{"compound": "MgZnSe2", "space_group": "P-4m2", "system": "B on Zn's site, an ordered alloy", "method": "r²SCAN+rVV10", "Bader charge of the B atom (defect charge +1) [e]": 0.83, "Bader charge of the B atom (defect charge -1) [e]": -0.04}
{"compound": "Al3 Ga1 P4", "space_group": "P-43m, cubic", "system": "interstitial boron, chemically ordered alloy", "method": "r2SCAN", "Bader charge of the B atom (defect charge +3) [e]": 0.30, "Bader charge of the B atom (defect charge +1) [e]": 0.13, "Bader charge of the B atom (defect charge 0) [e]": 0.21, "Bader charge of the B atom (defect charge -1) [e]": -0.62}